DFT results

With r2SCAN+rVV10, we obtain for monoclinic CsCrGeTe3 [P2_1/m] a magnetic ordering (Curie) temperature of 90 K, a T_ord (mean field) of 358 K, a paramagnetic Curie temperature θp of 358 K and a magnon band width of 94 meV.
With r2SCAN meta-GGA, we obtain for rhombohedral Mg2IrZn3 [R-3m] a mean imaginary dielectric constant ε₂ due to interband transitions at wavelengths of 800 to 2500 nm of 27.
With r2SCAN+rVV10, we obtain for trigonal KAgSeCl6 [P312] a dNN(Se–Cl) of 2.42 angstrom, a dNN(Ag–Cl) of 2.72 angstrom and a dNN(K–Cl) of 3.08 angstrom.
Calculations on cubic Fe2AlSi [Pm-3m] with r2SCAN meta-GGA yield a Fe local moment of 0.21 μB.
With r2SCAN meta-GGA, we obtain for monoclinic CsNaThO3 [P2_1/m] a 2p orbital population per O atom (occupied states) of 4.9 and a normalized first moment of the occupied O 2p projected density of states about the VBM of -1.14 eV.
With r2SCAN meta-GGA, we obtain for InGaHfF6 [C2] an effective electron mass at 17° to the c direction of 0.76 m₀, an effective mass of conduction electrons along a direction inclined 17° to the reciprocal lattice vector a* of 2.1 m₀ and a me*[010] of 18 m₀.
Calculations on monoclinic InMoO4 [P2_1/c] with r2SCAN+U yield a ratio of bulk to shear moduli (K/G) of 2.54, a longitudinal acoustic velocity of 6.43 km/s, a transverse acoustic velocity of 3.26 km/s, an average sound velocity of 3.66 km/s, a Debye temperature (ΘD) of 475 K and an amorphous limit of the lattice thermal conductivity of 1.4 W m⁻¹ K⁻¹.
Calculations on Ba2Sb2O7 [Imma] with r2SCAN meta-GGA yield an average Bader charge of Ba of 1.61 e, an average Bader charge of Sb of 3.05 e and an average Bader charge of O of -1.33 e.